Task: estimate the RPBE result for AgO4I(100) surface (space group I-42m) (5.2 Å thick) (remark: doubtful: it includes the strain energy of another functional's geometry).
Answer: surface energy -0.13 J/m2

Task: estimate the DFT-r2SCAN result for zinc-blende gallium phosphide(110) surface (3.8 Å thick) (remark: doubtful: it includes the strain energy of another functional's geometry).
Answer: surface energy 0.71 J/m2
When the (110) surface of GaP (F-43m) is measured, the surface energy is 0.94 J/m² ((110) face, fracture energy, fracture experiments).

Q: What does DFT-PBEsol give for the (010) surface of ZrTiSi4 (space group Amm2) (7.2 Å film)?
A: The surface energy is 2.14 J/m2.

Q: What does DFT-PBEsol give for ordered PdGe0.5Si0.5(100) surface (space group Pmn21) (5.2 Å thick)?
A: The surface energy is 1.41 J/m2.

Task: estimate the DFT-PBE result for TaWMo2Si8(010) surface (space group Cmm2) (3.9 Å thick) (remark: doubtful: it includes the strain energy of another functional's geometry).
Answer: surface energy 2.24 J/m2

Q: What does DFT-r2SCAN give for Ti3CN2(100) surface (space group C2/m) (9.0 Å thick)?
A: The surface energy is 3.52 J/m2.

Task: estimate the DFT-PBEsol result for hafnium silicate(110) surface (space group F-43m) (11.7 Å thick) (remark: doubtful: it includes the strain energy of another functional's geometry).
Answer: surface energy 1.58 J/m2

Q: What does DFT-PBEsol give for the (100) surface of TaZrCu (space group I4mm) (7.2 Å film)?
A: The surface energy is 2.27 J/m2.

Q: What does DFT-r2SCAN give for MoRu(11-20) surface (space group P-6m2) (4.2 Å thick) (remark: doubtful: it includes the strain energy of another functional's geometry)?
A: The surface energy is 2.74 J/m2.

Q: What does PET-MAD-S 1.6 (machine-learned potential) give for epsilon-tantalum nitride(10-10) surface (space group P-62m) (7.5 Å thick)?
A: The surface energy is 2.86 J/m2.

Q: What does SevenNet-l3i5 (machine-learned potential) give for the (11-20) surface of KYF4 (space group R-3m) (7.9 Å film)?
A: The surface energy is 0.38 J/m2.

Task: estimate the DFT-PBEsol result for the (010) surface of VW3 (space group Cmmm) (6.7 Å film).
Answer: surface energy 3.56 J/m2

Q: What does MACE-MPA-0 (machine-learned potential) give for YSc4N5(100) surface (space group C2/m) (9.4 Å thick)?
A: The surface energy is 2.55 J/m2.

Task: estimate the SevenNet-0 (machine-learned potential) result for indium antimonide-I(110) surface (6.9 Å thick).
Answer: surface energy 0.32 J/m2

Q: What does DFT-PBE give for delafossite PrCuO2(11-20) surface (3.7 Å thick)?
A: The surface energy is 0.58 J/m2.

Q: What does DFT-r2SCAN give for PdNiSi(010) surface (space group Amm2) (5.6 Å thick) (remark: doubtful: it includes the strain energy of another functional's geometry)?
A: The surface energy is 1.61 J/m2.

Q: What does DFT-PBE give for rock-salt lead selenide(001) surface (space group Fm-3m) (6.1 Å thick) (remark: doubtful: it includes the strain energy of another functional's geometry)?
A: The surface energy is 0.19 J/m2.

Task: estimate the PET-OMat-S (machine-learned potential) result for Sr2InPO6(110) surface (space group Fm-3m) (5.4 Å thick).
Answer: surface energy 0.37 J/m2

Task: estimate the MACE-MPA-0 (machine-learned potential) result for rock-salt titanium carbide(001) surface (13.0 Å thick).
Answer: surface energy 2.15 J/m2
Measurements on TiC (Fm-3m) find a mean surface energy of 1.19 J/m² (polycrystal).

Q: What does WC give for silicon dicarbide(11-20) surface (space group P-3m1) (4.4 Å thick) (remark: doubtful: it includes the strain energy of another functional's geometry)?
A: The surface energy is 2.10 J/m2.

Task: estimate the LAK result for monoclinic GaAlO3(100) surface (5.9 Å thick) (remark: doubtful: it includes the strain energy of another functional's geometry).
Answer: surface energy 0.81 J/m2

Task: estimate the DFT-PBE result for Cs2HF(11-20) surface (space group R-3m) (6.6 Å thick).
Answer: surface energy 0.22 J/m2

Task: estimate the DFT-PBE result for PtNiSi2(010) surface (space group Pmn21) (10.8 Å thick).
Answer: surface energy 1.72 J/m2

Q: What does DFT-PBEsol give for Mn2FeGe(100) surface (space group Ama2) (6.2 Å thick) (remark: doubtful)?
A: The surface energy is 2.06 J/m2.